Computed values

compound & case & theory & remark & distance from Al to its nearest bonded O neighbour [Å] & longest Al–O bond length [Å] & Al–O bond length to the adsorbate [Å] \\
\hline
clean amorphous Al$_2$O$_3$ surface & surface Al atom (bonded to 4 O, and to O of the adsorbate; 1.1 Å below the adsorbate-free surface's top heavy atom) beside intact adsorbed MeOH, coverage = 0.90/nm2 & r2SCAN+rVV10 & one small patch, and a learned potential made the glass; at best metastable, as a reacted form is lower & 1.73 & 1.90 & 1.93 \\